{"compound": "TmMn4Al8", "space_group": "I4/mmm", "method": "r2SCAN meta-GGA", "remark": "4f moments left out", "magnetic moment per atom [μB per atom]": 0.0}
{"compound": "anti-ThCr2Si2-type BiGd2O2", "method": "r2SCAN+rVV10", "magnetic moment per atom [μB per atom]": 0.0}
{"compound": "rhombohedral KS2Tb", "space_group": "R-3m, rhombohedral", "method": "rev-vdW-DF2", "remark": "4f moments left out", "magnetic moment per atom [μB per atom]": 0.0}
{"compound": "orthorhombic Al4Ba7Ge9", "space_group": "Fmm2, orthorhombic", "method": "r2SCAN meta-GGA", "magnetic moment per atom [μB per atom]": 0.0}